First-principles data

When an O atom (bonded to 2 In and 2 Ga at 1.88 to 2.42 Å) in amorphous indium gallium oxide with an atomic In:Ga ratio of 1:5 (quenched sample no. 6, free of defects) is calculated with r²SCAN with semicore states (remark: such values missed their lab check; a learned potential made the glass), the quadrupole coupling C_Q of ¹⁷O is 3.54 MHz.

We ran HSE06 on r²SCAN geometries on an O atom (bonded to 3 In; 3.02 Å from the defect) at an O vacancy (charge +2; the missing O was bonded to 3 In; nearest metals In at 1.8 Å, In at 2.4 Å, In at 2.5 Å, In at 3.2 Å and In at 3.3 Å) in amorphous phase of In-Ga-Zn-O with 10:1:1 cation stoichiometry (remark: such values missed their lab check; a learned potential made the glass) and found that its quadrupole coupling C_Q of ¹⁷O is 4.92 MHz.

When an O atom (bonded to 2 Ga and 1 Zn; 3.67 Å from the defect) at interstitial H (charge -1; as a hydroxyl; nearest metals Ga at 2.4 Å, Ga at 2.5 Å, Ga at 2.6 Å, Ga at 2.8 Å and Zn at 3.0 Å) in amorphous gallium zinc oxide with an atomic Ga:Zn ratio of 2:1 is calculated with LAK on r²SCAN geometries (remark: such values missed their lab check; a learned potential made the glass; metals trap two of the electrons; includes a lasting rearrangement of the glass), the quadrupole coupling C_Q of ¹⁷O is 5.97 MHz.

When an O atom (bonded to 2 In, 1 Ga and 1 Zn; 3.28 Å from the defect) at interstitial H (charge +1; as a hydroxyl; nearest metals In at 2.5 Å, In at 2.6 Å, In at 2.7 Å, Ga at 2.7 Å and Zn at 3.0 Å) in amorphous In-Ga-Zn oxide (In:Ga:Zn = 5:1:6) is calculated with LAK on r²SCAN geometries (remark: such values missed their lab check; a learned potential made the glass), the quadrupole coupling C_Q of ¹⁷O is -2.09 MHz.

We ran HSE06 on r²SCAN geometries on an O atom (bonded to 1 In, 1 Ga and 1 Zn; 3.78 Å from the defect) at an O vacancy with one H 3.5 Å away (charge -1; as H on metal; the missing O was bonded to 1 Ga and 3 Zn; the metals nearest to the vacant site are Zn at 1.5 Å, Ga at 1.7 Å, Zn at 2.0 Å, In at 3.3 Å and Ga at 3.5 Å) in amorphous In-Ga-Zn oxide (In:Ga:Zn = 3:2:1) (remark: such values missed their lab check; a learned potential made the glass; metals trap two of the electrons, and in HSE06 such forms are almost never as stable as charge +1) and found that its quadrupole coupling C_Q of ¹⁷O is 5.61 MHz.

When an O atom (bonded to 1 In, 1 Ga and 1 Zn; 3.09 Å from the defect) at an O vacancy holding one H (charge -1; as H on metal; the missing O was bonded to 2 In, 1 Ga and 1 Zn; nearest metals Zn at 1.9 Å, In at 2.3 Å, In at 2.3 Å, Ga at 2.5 Å and In at 3.4 Å) in amorphous phase of In-Ga-Zn-O with 1:2:1 cation stoichiometry is calculated with HSE06 on r²SCAN geometries (remark: such values missed their lab check; a learned potential made the glass; it may ionize in a larger cell; metals trap two of the electrons, and in HSE06 such forms are almost never as stable as charge +1), the quadrupole coupling C_Q of ¹⁷O is 2.90 MHz.

When an O atom (bonded to 1 Ga and 2 Zn at 1.86 to 1.92 Å) in amorphous Ga-Zn oxide (Ga:Zn = 1:1) (defect-free, quenched sample 5) is calculated with LAK on r²SCAN geometries (remark: such values missed their lab check; a learned potential made the glass), the quadrupole coupling C_Q of ¹⁷O is 4.39 MHz.

We ran r²SCAN on an O atom (neighbours Ga at 1.84 Å (which has 4 O), In at 2.12 Å (5 O), In at 2.13 Å (6 O), In at 2.47 Å (6 O); 2.4 Å from the defect) at an O vacancy holding one H (charge +1; as H on metal; the missing O was bonded to 3 In; nearest metals In at 2.0 Å, In at 2.1 Å, In at 2.3 Å, Zn at 2.8 Å and Ga at 3.3 Å) in amorphous phase of In-Ga-Zn-O with 3:1:1 cation stoichiometry (remark: such values missed their lab check; a learned potential made the glass; includes a lasting rearrangement of the glass; the sign means little, as η is near 1) and found that its quadrupole coupling C_Q of ¹⁷O is 2.12 MHz and its field-gradient asymmetry η is 0.96.

When an O atom (bonded to 2 In and 1 Ga; 2.74 Å from the defect) at an O vacancy (charge +2; the missing O was bonded to 3 In and 1 Ga; nearest metals In at 2.3 Å, In at 2.3 Å, Ga at 2.5 Å, In at 2.9 Å and Ga at 3.6 Å) in amorphous In-Ga oxide (In:Ga = 1:2) is calculated with r²SCAN (remark: such values missed their lab check; a learned potential made the glass; includes a lasting rearrangement of the glass), the quadrupole coupling C_Q of ¹⁷O is 5.80 MHz and the field-gradient asymmetry η is 0.33.

We ran LAK on r²SCAN geometries on an O atom (bonded to 3 In and 1 Ga at 1.86 to 2.35 Å) in amorphous phase of In-Ga-Zn-O with 2:1:2 cation stoichiometry (quenched sample no. 5, free of defects) (remark: such values missed their lab check; a learned potential made the glass; the sign means little, as η is near 1) and found that its quadrupole coupling C_Q of ¹⁷O is -2.00 MHz.

We ran HSE06 on r²SCAN geometries on an O atom (bonded to 3 Ga; 3.15 Å from the defect) at an O vacancy (charge 0; the missing O was bonded to 2 In and 2 Ga; nearest metals Ga at 1.6 Å, In at 2.0 Å, In at 2.2 Å, Ga at 2.2 Å and Zn at 3.5 Å) in amorphous phase of In-Ga-Zn-O with 2:3:1 cation stoichiometry (remark: such values missed their lab check; a learned potential made the glass) and found that its quadrupole coupling C_Q of ¹⁷O is 5.51 MHz.

When an O atom (bonded to 2 Ga and 1 Zn at 1.84 to 2.03 Å) in amorphous Ga-Zn oxide (Ga:Zn = 5:1) (defect-free, quenched sample 7) is calculated with r²SCAN with semicore states (remark: such values missed their lab check; a learned potential made the glass), the quadrupole coupling C_Q of ¹⁷O is -5.50 MHz.

When an O atom (bonded to 2 In and 2 Zn at 1.96 to 2.18 Å) in amorphous In-Zn oxide (In:Zn = 1:3) (defect-free, quenched sample 6) is calculated with r²SCAN with semicore states (remark: such values missed their lab check; a learned potential made the glass), the quadrupole coupling C_Q of ¹⁷O is 1.13 MHz.

When an O atom (bonded to 1 In, 1 Ga and 2 Zn; 3.01 Å from the defect) at interstitial H (charge +1; as a hydroxyl; nearest metals Zn at 2.6 Å, In at 2.6 Å, In at 2.7 Å, Zn at 2.9 Å and Ga at 3.2 Å) in melt-quenched amorphous InGaZnO₄ (quench rate 270 K/ps) is calculated with r²SCAN (remark: such values missed their lab check; a learned potential made the glass; includes a lasting rearrangement of the glass), the quadrupole coupling C_Q of ¹⁷O is -3.37 MHz and the field-gradient asymmetry η is 0.65.

We ran LAK on r²SCAN geometries on an O atom (bonded to 3 In and 1 Ga; 2.06 Å from the defect) at an O vacancy holding one H (charge -1; as H on metal; the missing O was bonded to 2 In and 2 Ga; nearest metals Ga at 1.9 Å, In at 2.1 Å, In at 2.2 Å, Ga at 2.3 Å and Ga at 3.6 Å) in amorphous In-Ga oxide (In:Ga = 1:1) (remark: such values missed their lab check; a learned potential made the glass; metals trap two of the electrons, and in HSE06 such forms are almost never as stable as charge +1; the sign means little, as η is near 1) and found that its quadrupole coupling C_Q of ¹⁷O is -2.41 MHz.

We ran LAK on r²SCAN geometries on an O atom (bonded to 2 In and 2 Zn at 1.97 to 2.23 Å) in amorphous In-Ga-Zn oxide (In:Ga:Zn = 2:1:3) (defect-free, quenched sample 6) (remark: such values missed their lab check; a learned potential made the glass) and found that its quadrupole coupling C_Q of ¹⁷O is -1.77 MHz.

When an O atom (bonded to 1 In and 3 Zn; to 2 In and 2 Zn without the defect; 2.79 Å from the defect) at an O vacancy holding two H (charge 0; as two H on metals; the missing O was bonded to 3 In; nearest metals In at 2.0 Å, In at 2.1 Å, In at 2.2 Å, In at 3.3 Å and Zn at 3.3 Å) in amorphous In-Zn oxide (In:Zn = 5:1) is calculated with r²SCAN (remark: such values missed their lab check; a learned potential made the glass), the quadrupole coupling C_Q of ¹⁷O is -2.08 MHz and the field-gradient asymmetry η is 0.55.

We ran LAK on r²SCAN geometries on an O atom (bonded to 1 Ga and 2 Zn; 2.73 Å from the defect) at interstitial H (charge -1; as H on metal; nearest metals Zn at 1.6 Å, Zn at 1.7 Å, Zn at 2.5 Å, Zn at 3.0 Å and Ga at 3.0 Å) in amorphous Ga-Zn oxide (Ga:Zn = 1:5) (remark: such values missed their lab check; a learned potential made the glass; usually not the lowest form at this charge; includes a lasting rearrangement of the glass) and found that its quadrupole coupling C_Q of ¹⁷O is 4.57 MHz.

When an O atom (bonded to 3 In; 3.40 Å from the defect) at an O vacancy holding one H (charge +1; as H on metal; the missing O was bonded to 2 In and 1 Ga; nearest metals Ga at 2.0 Å, In at 2.1 Å, In at 2.2 Å, In at 3.4 Å and In at 3.6 Å) in amorphous indium gallium oxide with an atomic In:Ga ratio of 2:1 is calculated with HSE06 on r²SCAN geometries (remark: such values missed their lab check; a learned potential made the glass; includes a lasting rearrangement of the glass), the quadrupole coupling C_Q of ¹⁷O is 6.16 MHz.

We ran LAK on r²SCAN geometries on an O atom (bonded to 3 Ga at 1.84 to 1.90 Å) (the lower in coupling of 2 such) in Ga₂O₃ (amorphous) (quenched sample no. 6, free of defects) (remark: such values missed their lab check; a learned potential made the glass) and found that its quadrupole coupling C_Q of ¹⁷O is 4.32 MHz.

We ran HSE06 on r²SCAN geometries on an O atom (bonded to 4 In; 2.73 Å from the defect) at an O vacancy holding one H (charge -1; as H on metal; the missing O was bonded to 3 In and 1 Zn; nearest metals In at 1.8 Å, In at 2.3 Å, Zn at 2.7 Å, In at 3.7 Å and In at 3.8 Å) in amorphous indium zinc oxide with an atomic In:Zn ratio of 2:1 (remark: such values missed their lab check; a learned potential made the glass; it may ionize in a larger cell; metals trap two of the electrons, and in HSE06 such forms are almost never as stable as charge +1) and found that its quadrupole coupling C_Q of ¹⁷O is 2.41 MHz.

We ran LAK on r²SCAN geometries on an O atom (bonded to 1 Ga and 3 Zn; 3.70 Å from the defect) at interstitial H (charge +1; as a hydroxyl; nearest metals Zn at 2.4 Å, Zn at 2.4 Å, Zn at 2.5 Å, Ga at 2.6 Å and Zn at 2.6 Å) in amorphous phase of In-Ga-Zn-O with 1:3:6 cation stoichiometry (remark: such values missed their lab check; a learned potential made the glass) and found that its quadrupole coupling C_Q of ¹⁷O is -4.18 MHz.

We ran HSE06 on r²SCAN geometries on an O atom (bonded to 1 In, 1 Ga and 1 Zn; 2.67 Å from the defect) at an O vacancy holding one H (charge -1; as H on metal; the missing O was bonded to 2 Ga and 1 Zn; nearest metals Ga at 1.5 Å, Ga at 1.7 Å, Zn at 2.3 Å, Ga at 3.2 Å and Ga at 3.3 Å) in amorphous In-Ga-Zn oxide (In:Ga:Zn = 1:3:2) (remark: such values missed their lab check; a learned potential made the glass; metals trap two of the electrons, and in HSE06 such forms are almost never as stable as charge +1) and found that its quadrupole coupling C_Q of ¹⁷O is 6.23 MHz.

We ran r²SCAN with semicore states on an O atom (bonded to 1 In and 2 Ga at 1.85 to 2.27 Å) in amorphous phase of In-Ga-Zn-O with 1:4:1 cation stoichiometry (quenched sample no. 3, free of defects) (remark: such values missed their lab check; a learned potential made the glass; the sign means little, as η is near 1) and found that its quadrupole coupling C_Q of ¹⁷O is -6.22 MHz.